Simulation summary

compound	symmetry	theory	remark	result
K$_{2}$FeGe$_{3}$Se$_{8}$	P2$_{1}$, No. 4	PBE+D3	D3 may have made this false; in its own antiferromagnetic order	total magnetic moment per atom 0.00 μB/atom
Zr$_{2}$Ag	I4/mmm, No. 139	revPBE	-	heat of formation -0.11 eV atom⁻¹
CdI2-type ZrSe$_{2}$	-	MS2	-	heat of formation -1.43 eV atom⁻¹
tetragonal Mn$_{2}$B	I4/mcm, No. 140	PBE0	-	total magnetic moment per atom 2.32 μB/atom